{"formula": "a-Ga-Zn-O (cation ratio Ga:Zn = 2:1)", "case": "Ga atom (bonded to 4 O; 2.88 Å from the defect) at interstitial H (charge -1; as H on metal; nearest metals Ga at 1.6 Å, Ga at 2.5 Å, Ga at 2.9 Å, Ga at 3.0 Å and Ga at 3.2 Å)", "xc": "r²SCAN", "remark": "such values missed their lab check; a learned potential made the glass; usually not the lowest form at this charge", "⁷¹Ga quadrupolar coupling constant C_Q [MHz]": 13.1, "quadrupolar asymmetry parameter ηQ": 0.37}
{"formula": "amorphous In-Ga oxide (In:Ga = 3:1)", "case": "Ga atom (bonded to 6 O; 3.65 Å from the defect) at interstitial H (charge -1; as H on metal; nearest metals Ga at 1.7 Å, In at 2.3 Å, Ga at 2.9 Å, Ga at 3.2 Å and In at 3.3 Å)", "xc": "r²SCAN", "remark": "such values missed their lab check; a learned potential made the glass; usually not the lowest form at this charge", "⁷¹Ga quadrupolar coupling constant C_Q [MHz]": 12.6, "quadrupolar asymmetry parameter ηQ": 0.73}
{"formula": "amorphous In-Ga oxide (In:Ga = 1:1)", "case": "Ga atom (bonded to 4 O; to 5 O without the defect; 2.41 Å from the defect) at an O vacancy (charge 0; the missing O was bonded to 3 In and 1 Ga; nearest metals In at 1.6 Å, In at 2.0 Å, Ga at 2.4 Å, In at 2.4 Å and In at 3.7 Å)", "xc": "LAK on r²SCAN geometries", "remark": "such values missed their lab check; a learned potential made the glass", "⁷¹Ga quadrupolar coupling constant C_Q [MHz]": 27.0}
{"formula": "amorphous In-Ga oxide (In:Ga = 1:5)", "case": "Ga atom (bonded to 5 O; 3.22 Å from the defect) at interstitial H (charge -1; as a hydroxyl; nearest metals Ga at 2.6 Å, In at 2.7 Å, Ga at 2.8 Å, Ga at 3.1 Å and Ga at 3.2 Å)", "xc": "HSE06 on r²SCAN geometries", "remark": "such values missed their lab check; a learned potential made the glass; metals trap two of the electrons, and in HSE06 such forms are almost never as stable as charge +1; includes a lasting rearrangement of the glass", "⁷¹Ga quadrupolar coupling constant C_Q [MHz]": 15.2}
{"formula": "a-InGaZnO (In:Ga:Zn = 1:3:6)", "case": "Ga atom (bonded to 4 O; 2.60 Å from the defect) at interstitial H (charge -1; as a hydroxyl; nearest metals Zn at 2.3 Å, Zn at 2.4 Å, Ga at 2.6 Å, Zn at 2.6 Å and In at 3.0 Å)", "xc": "HSE06 on r²SCAN geometries", "remark": "such values missed their lab check; a learned potential made the glass; metals trap two of the electrons, and in HSE06 such forms are almost never as stable as charge +1; includes a lasting rearrangement of the glass", "⁷¹Ga quadrupolar coupling constant C_Q [MHz]": 14.4}
{"formula": "a-InGaZnO (In:Ga:Zn = 1:1:2)", "case": "Ga atom (bonded to 4 O; 3.75 Å from the defect) at an O vacancy with one H 3.1 Å away (charge -1; as H on metal; the missing O was bonded to 2 Ga and 1 Zn; the metals nearest to the vacant site are In at 1.8 Å, Zn at 2.1 Å, Ga at 2.7 Å, In at 3.0 Å and Ga at 3.1 Å)", "xc": "r²SCAN", "remark": "such values missed their lab check; a learned potential made the glass; it may ionize in a larger cell; metals trap two of the electrons, and in HSE06 such forms are almost never as stable as charge +1; the sign means little, as η is near 1", "⁷¹Ga quadrupolar coupling constant C_Q [MHz]": 16.8, "quadrupolar asymmetry parameter ηQ": 0.92}
{"formula": "a-InGaZnO (In:Ga:Zn = 2:3:1)", "case": "Ga atom (with a share of the trapped electrons; neighbours O at 1.86, 1.87 and 1.97 Å; nearest metal Ga at 2.39 Å; 2.34 Å from the defect) at interstitial H (charge -1; as a hydroxyl; nearest metals Ga at 2.3 Å, Zn at 2.5 Å, In at 2.6 Å, Ga at 3.1 Å and In at 3.1 Å)", "xc": "LAK on r²SCAN geometries", "remark": "such values missed their lab check; a learned potential made the glass; metals trap two of the electrons, and in HSE06 such forms are almost never as stable as charge +1; includes a lasting rearrangement of the glass", "⁷¹Ga quadrupolar coupling constant C_Q [MHz]": -27.3, "quadrupolar asymmetry parameter ηQ": 0.83}
{"formula": "amorphous In-Ga oxide (In:Ga = 1:2)", "case": "Ga atom (bonded to 5 O; 3.41 Å from the defect) at an O vacancy holding one H (charge +1; as H on metal; the missing O was bonded to 1 In and 3 Ga; nearest metals Ga at 1.9 Å, Ga at 1.9 Å, Ga at 2.2 Å, In at 2.3 Å and Ga at 3.4 Å)", "xc": "LAK on r²SCAN geometries", "remark": "such values missed their lab check; a learned potential made the glass", "⁷¹Ga quadrupolar coupling constant C_Q [MHz]": -19.1}
{"formula": "amorphous In-Ga-Zn oxide (In:Ga:Zn = 3:2:1)", "case": "Ga atom (bonded to 5 O; 3.68 Å from the defect) at an O vacancy (charge 0; the missing O was bonded to 2 In and 1 Ga; nearest metals In at 1.5 Å, In at 1.8 Å, Ga at 2.2 Å, In at 3.6 Å and Ga at 3.7 Å)", "xc": "LAK on r²SCAN geometries", "remark": "such values missed their lab check; a learned potential made the glass; the structure isn't a minimum in HSE06", "⁷¹Ga quadrupolar coupling constant C_Q [MHz]": 17.8}
{"formula": "a-InGaZnO (In:Ga:Zn = 4:1:1)", "case": "Ga atom (bonded to 4 O; 3.55 Å from the defect) at an O vacancy holding one H (charge -1; as H on metal; the missing O was bonded to 2 In, 1 Ga and 1 Zn; nearest metals Zn at 2.0 Å, In at 2.2 Å, In at 2.3 Å, Ga at 2.5 Å and Ga at 3.3 Å)", "xc": "LAK on r²SCAN geometries", "remark": "such values missed their lab check; a learned potential made the glass; it may ionize in a larger cell; metals trap two of the electrons, and in HSE06 such forms are almost never as stable as charge +1", "⁷¹Ga quadrupolar coupling constant C_Q [MHz]": 11.5}
{"formula": "a-InGaZnO (In:Ga:Zn = 1:4:1)", "case": "Ga atom (neighbours O at 1.77, 1.83, 1.85 and 2.10 Å; nearest metal Ga at 2.79 Å; 2.94 Å from the defect) at an O vacancy (charge +2; the missing O was bonded to 3 Ga; nearest metals Ga at 2.3 Å, Ga at 2.3 Å, Ga at 2.9 Å, Zn at 3.0 Å and Ga at 3.0 Å)", "xc": "HSE06 on r²SCAN geometries", "remark": "such values missed their lab check; a learned potential made the glass; includes a lasting rearrangement of the glass", "⁷¹Ga quadrupolar coupling constant C_Q [MHz]": 36.7, "quadrupolar asymmetry parameter ηQ": 0.75}
{"formula": "a-In-Ga-O (cation ratio In:Ga = 2:1)", "case": "Ga atom (bonded to 6 O; to 5 O without the defect; 2.41 Å from the defect) at interstitial H (charge +1; as a hydroxyl; nearest metals Ga at 2.4 Å, In at 2.6 Å, Ga at 2.9 Å, In at 2.9 Å and In at 3.1 Å)", "xc": "LAK on r²SCAN geometries", "remark": "such values missed their lab check; a learned potential made the glass", "⁷¹Ga quadrupolar coupling constant C_Q [MHz]": 17.4}
{"formula": "a-Ga-Zn-O (cation ratio Ga:Zn = 1:1)", "case": "Ga atom (bonded to 4 O; 2.88 Å from the defect) at an O vacancy holding one H (charge +1; as H on metal; the missing O was bonded to 1 Ga and 2 Zn; nearest metals Zn at 2.0 Å, Ga at 2.1 Å, Zn at 2.3 Å, Ga at 2.9 Å and Ga at 3.2 Å)", "xc": "LAK on r²SCAN geometries", "remark": "such values missed their lab check; a learned potential made the glass", "⁷¹Ga quadrupolar coupling constant C_Q [MHz]": 22.5}
{"formula": "a-InGaZnO (In:Ga:Zn = 1:3:2)", "case": "Ga atom (bonded to 5 O at 1.86 to 2.00 Å), defect-free, melt-quenched sample 6", "xc": "LAK on r²SCAN geometries", "remark": "such values missed their lab check; a learned potential made the glass", "⁷¹Ga quadrupolar coupling constant C_Q [MHz]": -12.7}
{"formula": "amorphous Ga-Zn oxide (Ga:Zn = 5:1)", "case": "Ga atom (bonded to 5 O at 1.92 to 1.97 Å), defect-free, quenched sample 4", "xc": "LAK on r²SCAN geometries", "remark": "such values missed their lab check; a learned potential made the glass", "⁷¹Ga quadrupolar coupling constant C_Q [MHz]": 22.4}
{"formula": "InGaZnO₄ (amorphous, quench rate = 3 K/ps)", "case": "Ga atom (bonded to 4 O; 3.88 Å from the defect) at interstitial H (charge +1; as a hydroxyl; nearest metals Ga at 2.2 Å, Zn at 2.4 Å, Zn at 2.4 Å, Zn at 2.5 Å and In at 2.7 Å)", "xc": "HSE06 on r²SCAN geometries", "remark": "such values missed their lab check; a learned potential made the glass", "⁷¹Ga quadrupolar coupling constant C_Q [MHz]": 12.1}